Calculated properties

| Crystal | Space group | Case | Method | Remark | Energy of substitution [eV] |
|---|---|---|---|---|---|
| As2 Ga3 In1 N2 | No. 160 | C incorporated on the N sublattice (next to 3 Ga and 1 In), 1 in 8 | PET-MAD-S 1.6 (machine-learned potential) | - | 1.08 |
| Al3 In3 N1 P5 | No. 156 | Ga incorporated on the Al sublattice (site 1 of 3), 1 in 9 | MS-B86bl | doubtful: the cell isn't fully relaxed | 0.59 |
| As2 Ba1 Cu4 | No. 166 | Sn incorporated on the As sublattice, 1 in 8 | rev-vdW-DF2 | doubtful: it includes the strain energy of another functional's geometry | 0.89 |
| tau-boride Co₂₀Al₃B₆ | - | Br incorporated on the B sublattice, 1 in 6 | HSE06 | doubtful: it includes the strain energy of another functional's geometry | 3.68 |
| Ag3Zn2Al6 | R-3m | Sn substituting for Al (next to 9 Al and 3 Zn), 1 in 24 | PBEsol | - | 0.59 |
| zircon-type LuVO₄ | - | Au incorporated on the vanadium sublattice, 1 in 8 | r2SCAN | doubtful: two programs disagree under PBEsol | 12.64 |
| PdAl2 | Fm-3m | Ag substituting for Pd, 1 in 8 | HSE06 | - | 2.09 |
| Cr3Si-type Nb₃Pt | - | W incorporated on the Pt sublattice, 1 in 8 | PBEsol | - | 1.17 |